At the PBEsol level, BaMg3Se4 in Pm-3m shows an enthalpy of formation of -1.19 eV per atom. According to HSE06, tetragonal Fr₂K₂OI₂ in #139 has an enthalpy of formation of -1.41 eV per atom. According to PBEsol, monoclinic ordered Cs₀.₅Rb₀.₅Al₀.₅Ga₀.₅S₂ in #5 has an enthalpy of formation of -1.20 eV per atom. At the r2SCAN level, gamma-H₂CdO₂ shows an enthalpy of formation of -1.16 eV per atom. In the lab, H2CdO2 (hexagonal, P-3m1) shows a formation enthalpy of -561 kJ/mol (298 K). At the SevenNet-0 (machine-learned potential) level, monoclinic Zr₂Co₂NiIr in #12 shows an enthalpy of formation of -0.47 eV per atom. According to HSE06, tetragonal HfMoCu in #129 has an enthalpy of formation of -0.14 eV per atom. According to PBEsol, orthorhombic Ru₂RhNiAl₄ in #25 has an enthalpy of formation of -0.80 eV per atom. At the r2SCAN level, hexagonal HfTe in #186 shows an enthalpy of formation of -0.25 eV per atom. At the PBEsol level, monoclinic RbSbO₂ in #15 shows an enthalpy of formation of -1.53 eV per atom. According to LDA, cubic TiRh₄Pt in #216 (remark: doubtful: it includes the strain energy of another functional's geometry) has an enthalpy of formation of -0.06 eV per atom. According to PET-OMAD-S (machine-learned potential), trigonal ordered Ga₀.₅Al₀.₅As₀.₅Sb₀.₅ in #156 has an enthalpy of formation of -0.23 eV per atom. At the vdW-DF level, tetragonal ordered Cd₀.₈Hg₀.₂Se₀.₂Te₀.₈ in #119 shows an enthalpy of formation of -0.41 eV per atom. According to optB88-vdW, LaCo4Al3 in R-3m has an enthalpy of formation of -0.37 eV per atom. According to LAK, orthorhombic Sr₂AgSi in #38 (remark: doubtful: it includes the strain energy of another functional's geometry) has an enthalpy of formation of -0.24 eV per atom. According to PET-OMat-S (machine-learned potential), monoclinic MnFeAuC in #10 has an enthalpy of formation of 0.00 eV per atom. According to PET-OMAD-S (machine-learned potential), orthorhombic ordered BaS₀.₂Se₀.₈ in #71 has an enthalpy of formation of -2.04 eV per atom.